DFT results

- Ni1 Pb3 Pr5 [P6_3/mcm]: r²SCAN total ms (with SOC, excl. 4f) 0.29 μB per formula unit
- Tm5Sb3 [P63/mcm]: r2SCAN+rVV10 total ms (with SOC, excl. 4f) 1.07 μB per formula unit
- Pr5Tl3 [I4/mcm]: r²SCAN total ms (with SOC, excl. 4f) 0.29 μB per formula unit
- Tb5Tl3 [I4/mcm]: r²SCAN total ms (with SOC, excl. 4f) 1.07 μB per formula unit